| Crystal | Case | Functional | Remark | Overall barrier (without zero-point energy) [eV] |
|---|---|---|---|---|
| migration of the O atom deeper into Ru at its (101̄0) surface | the most weakly bound atom of an adsorbed layer of 4.3 O atoms/nm² (3 per cell), with the others left on the surface, from its most stable site on the surface to that up to 2.15 Å deep | r2SCAN+rVV10 on rescaled rev-vdW-DF2 geometries | not checked against measurements; the saddle leads to a state with another adatom moved | 3.40 |